* rhombohedral CdSiS$_{3}$ (space group No. 148), on the lattice of ZnSiS3: HSE06+D3 (remark: without LO-TO splitting) highest-frequency Γ mode without LO–TO splitting 500 cm-1
* CrMo4 (space group R-3m): HISS calculated bandgap 0.00 eV
* hexagonal LaNiCuSi (lanthanum nickel copper silicide) (space group No. 186): r2SCAN E$_{form}$ -0.53 eV atom⁻¹
* trigonal TaTi$_{2}$Si$_{3}$C$_{6}$ (space group No. 156): MS2 (remark: doubtful: the average over energy may be far from the value at the Fermi level itself, and can even change the other way) density of states N(E) averaged over approximately E$_{F}$ ± 0.4 eV 0.262 states/eV per atom
* γ'-MoC (space group No. 194), at 4 GPa: PBEsol minimum optical phonon frequency ω$_{min}$ at the Γ point (imaginary modes negative) 153.3 cm-1
* rhombohedral intermetallic Fe$_{2}$Mn$_{2}$Al (space group No. 166): PBEsol transverse sound velocity v$_{t}$ of the polycrystalline aggregate 3.693 km/s, Debye characteristic temperature from elastic data 551.7 K
* monoclinic In$_{2}$GaAlP$_{4}$ (indium gallium aluminum phosphide) (space group No. 6), -3% uniaxial strain along [010]: r2SCAN (remark: without LO-TO splitting) highest-frequency Γ mode without LO–TO splitting 426 cm-1
* AlCu (space group P6/mmm), +2.4% uniaxial strain along [1-100], other dimensions held: LDA (remark: doubtful) E$_{strained}$ − E$_{unstrained}$ 5.617 meV/atom
* rhombohedral Sr$_{3}$Ta$_{2}$O$_{8}$ (strontium tantalum oxide) (space group No. 166): SevenNet-0 (machine-learned potential) (remark: doubtful: the cell is unstable against strain in DFT) elastic stiffness coefficient c$_{11}$ 102.7 GPa, elastic stiffness coefficient c$_{12}$ 48.10 GPa, elastic stiffness coefficient c$_{13}$ 70.53 GPa, elastic stiffness coefficient c$_{33}$ 195.9 GPa, elastic stiffness coefficient c$_{44}$ -5.68 GPa
* monoclinic intermetallic Al$_{2}$Rh (space group No. 12): HSE06 calculated bandgap 0.00 eV
* monoclinic Au$_{2}$HgSnS$_{3}$Te (space group No. 8): HSE06 (remark: doubtful) calculated smallest direct gap 0.749 eV
* orthorhombic Cu$_{2}$ZnSnS$_{2}$Se$_{2}$ (space group No. 42): r2SCAN mean atomic volume 21.4 Å³ per atom
* orthorhombic intermetallic Ta$_{3}$Ru (space group No. 63): PBEsol bulk resistivity at room temperature 11.7 uOhm cm
* Y4GaSi3 (space group Cm): HSE06 v$_{L}$ (polycrystal) 6.125 km/s, transverse sound velocity v$_{t}$ of the polycrystalline aggregate 3.774 km/s, Debye characteristic temperature from elastic data 441.4 K
* orthorhombic CsBeBr$_{3}$ (cesium beryllium bromide) (space group No. 36): MS2 m$_{h}$* (harmonic average over directions) 1.781 mₑ
* rhombohedral ScAlNAs (space group No. 160): BEEF-vdW density of states N(E) averaged over approximately E$_{F}$ ± 0.2 eV 0.123 states/eV per atom